Computed values

[DFT-r2SCAN] MnP4 [Cc]: hole eff. mass (b direction) = 0.94 m_0, mh at 16° to [100] = 1.3 m_0, mh* (16° from c*) = 5.0 m_0
[DFT-r2SCAN] TaCoP2 [Pnma]: Ta 5d projected DOS at the Fermi level (states/eV per Ta atom) = 0.49, Co 3d projected DOS at the Fermi level (states/eV per Co atom) = 0.80, P 3p projected DOS at the Fermi level (states/eV per P atom) = 0.16
[DFT-r2SCAN] CeHSe [P63/mmc]: ΔEf = -1.67 eV/atom
[DFT-r2SCAN] SrAgGe2 [P21/m]: colour parameter L* = 72, a* (CIELAB colour) = -2, b* coordinate in CIELAB colour space = -5, C* = 5
[DFT-r2SCAN] Zr5MnFe4 [P4/mmm]: Zr 4d projected DOS at the Fermi level (states/eV per Zr atom) = 0.52, Mn 3d projected DOS at the Fermi level (states/eV per Mn atom) = 0.78, Fe 3d projected DOS at the Fermi level (states/eV per Fe atom) = 0.43
[DFT-r2SCAN] Sr2Pt4Zn3Si [P-4m2]: real dielectric function ε1(633 nm) = -7.5, Im(ε) at 633 nm = 16
[DFT-r2SCAN] LaNiSb [P6_3mc]: unsigned quadrupole coupling constant (QCC) of Ni = 20.2 MHz, max. NQR freq. (Ni) = 10.1 MHz, zz component of the Sb electric-field-gradient tensor in its principal axis system = -4.44 ×10²¹ V/m², asymmetry parameter of the electric field gradient at Sb = 0.00, unsigned quadrupole coupling constant (QCC) of Sb = 58.3 MHz, max. NQR freq. (Sb) = 17.5 MHz
[DFT-r2SCAN] Ni12As5 [I4/m]: calculated band-gap energy = 0.00 eV